Computed values

Formula	Space group	System	Method	Remark	Result	experiment
PtPdGe2	#31	(001) in-plane biaxial strain of +1.5%	DFT-HSE06	-	density of states within about 0.2 eV of the Fermi level 0.230 states/eV per atom; energy relative to the unstrained cell 4.919 meV/atom; mean in-plane stress, positive in tension 3.089 GPa	-
W4Mo3	R-3m	+2.4% biaxial strain in the (0001) plane	r2SCAN-L	-	density of states within about 0.2 eV of the Fermi level 0.492 states/eV per atom	-
Nb2Ag	#65	-	PBEsol+SOC	-	density of states within about 0.2 eV of the Fermi level 0.913 states/eV per atom	-
Ir2AgZn5	I4/mmm	+1% uniaxial strain along [100], other dimensions held	MS0	-	density of states within about 0.2 eV of the Fermi level 0.390 states/eV per atom	-
NbMo	#221	-	DFT-PBEsol	-	density of states within about 0.2 eV of the Fermi level 0.564 states/eV per atom; mean Fermi velocity 8.686 10⁵ m/s; shear modulus (Hill average) 87.97 GPa; Young's modulus (Hill average) 234.4 GPa; elastic constant C11 409.3 GPa; elastic constant C12 144.4 GPa	-
Nb6GaSn	#200	-	N12	-	density of states within about 0.2 eV of the Fermi level 1.521 states/eV per atom	-
VPt3Zn2	#123	(001) in-plane biaxial strain of +1.6%	DFT-r2SCAN	-	density of states within about 0.2 eV of the Fermi level 0.525 states/eV per atom; energy relative to the unstrained cell 6.107 meV/atom; mean in-plane stress, positive in tension 4.186 GPa	-
L21 TiCo2Ga	-	-	AM05	-	density of states within about 0.2 eV of the Fermi level 0.598 states/eV per atom; mean Fermi velocity 2.623 10⁵ m/s; spin polarisation near the Fermi level 42.63 %; shear modulus (Hill average) 87.71 GPa; Young's modulus (Hill average) 229.7 GPa; elastic constant C11 268.4 GPa	-
BaZrPd2Sb2	P-3m1	-	DFT-r2SCAN	-	density of states within about 0.2 eV of the Fermi level 0.447 states/eV per atom	-
MnCuZn6	#123	(001) in-plane biaxial strain of +1%	DFT-r2SCAN	-	density of states within about 0.2 eV of the Fermi level 0.246 states/eV per atom; spin polarisation near the Fermi level -21.26 %; largest spin moment on one atom 3.709 μB	-
Sc5SbTe4	#71	-	r2SCAN+D3(BJ)	-	density of states within about 0.2 eV of the Fermi level 0.649 states/eV per atom	-
Al2Te3 (aluminium telluride)	#15	-	r2SCAN-L	-	density of states within about 0.2 eV of the Fermi level 0.260 states/eV per atom	-
HfTaGe	#139	-	WC	-	density of states within about 0.2 eV of the Fermi level 0.439 states/eV per atom	-
KNi2S2	#139	-	vdW-DF3-opt1	-	density of states within about 0.2 eV of the Fermi level 1.123 states/eV per atom	-
HfTi2Te6	#162	ε_biax = +2.4% in the (0001) plane, all other strains zero	r2SCAN+D3(BJ)	doubtful: the average over energy may be far from the value at the Fermi level itself, and can even change the other way	density of states within about 0.2 eV of the Fermi level 0.416 states/eV per atom	-
Ta2Si (ditantalum silicide)	#140	+1.6% uniaxial deformation along [100], cell otherwise fixed	HISS	-	density of states within about 0.2 eV of the Fermi level 0.345 states/eV per atom; energy relative to the unstrained cell 4.539 meV/atom; uniaxial stress, positive in tension 5.820 GPa	-
NbMoCo6	P-6m2	-	DFT-PBEsol	-	density of states within about 0.2 eV of the Fermi level 0.987 states/eV per atom	-
MnFe3In4	#123	-	DFT-PBEsol	doubtful	density of states within about 0.2 eV of the Fermi level 1.223 states/eV per atom; magnetocrystalline anisotropy (positive for an easy axis) -0.252 meV/atom; magnetocrystalline anisotropy per volume (positive for an easy axis) -2.546 MJ/m³	-
LuNi2 Laves phase	Fd-3m	-	DFT-PBEsol	-	density of states within about 0.2 eV of the Fermi level 0.615 states/eV per atom	-
TiN	P-6m2	-	r2SCAN+SOC	-	density of states within about 0.2 eV of the Fermi level 0.457 states/eV per atom; largest spin moment on one atom 0.611 μB; largest orbital moment on one atom, in size 0.009 μB	-
MnCrB8	P2/m	-	SCAN+rVV10	-	density of states within about 0.2 eV of the Fermi level 0.095 states/eV per atom; spin polarisation near the Fermi level 13.15 %; largest spin moment on one atom 0.781 μB	-
TiZnGa	#194	-	DFT (LDA)	-	density of states within about 0.2 eV of the Fermi level 0.425 states/eV per atom	-
MnAl (manganese aluminum)	#123	+3% uniaxial deformation along [110], cell otherwise fixed	PBEsol+SOC	-	density of states within about 0.2 eV of the Fermi level 0.557 states/eV per atom; largest spin moment on one atom 2.307 μB; largest orbital moment on one atom, in size 0.031 μB	unstrained MnAl (τ, P4/mmm): ordered moment 1.94 μB (for Mn)
Ba2FeTaO6 (barium iron tantalate)	#123	(001) in-plane biaxial strain of +0.8%	DFT-r2SCAN	not the ground state	density of states within about 0.2 eV of the Fermi level 0.143 states/eV per atom; spin polarisation near the Fermi level -69.09 %; largest spin moment on one atom 4.017 μB; energy relative to the unstrained cell 1.629 meV/atom; mean in-plane stress, positive in tension 2.406 GPa	-